Calculated properties

thermal ALD of Ru on Ru(0001) from Ru(cymene)(tmm), then O2, then NH3, doses: 10 Pa for 2 s then 100 Pa for 10 s then 100 Pa for 10 s, with 5 s purges, cymene: p-cymene, tmm: trimethylenemethane / a mean-field microkinetic model on r2SCAN+rVV10//rev-vdW-DF2 (worse than guessing on published processes) (remark: this model missed its lab check; the model has no sink for the precursor's carbon, so any that stays limits growth) / lower limit of the ALD temperature window (scanned from 50 to 400 °C) 350 °C